Calculated properties

ordered Ga0.5Al0.5N (space group P3m1, No. 156), point defect O_N / HSE06's form, relaxed / donor ionization energy E_C − E_D (hybrid DFT, relaxed geometry): 0.20 eV / acceptor ionization energy E_A − E_VBM of the defect from hybrid DFT with structural relaxation: 4.54 eV / depth of the deepest defect level from the nearest band edge (hybrid functional, relaxed): 0.20 eV